Computed values

O vacancy near the interface of monoclinic ZrO2 with its (001) face on amorphous SiO2, 4.9 Å into the amorphous SiO2 from interface 1, at a site bonded to 2 Si
functional: HSE06
remark: one site in one model; this method missed its lab check
transition level above valence band of monoclinic ZrO2 (+2/0): 1.63 eV
transition level below conduction band of monoclinic ZrO2 (+2/0): 3.58 eV
transition level above valence band of amorphous SiO2 (+2/0): 2.18 eV
transition level below conduction band of amorphous SiO2 (+2/0): 5.29 eV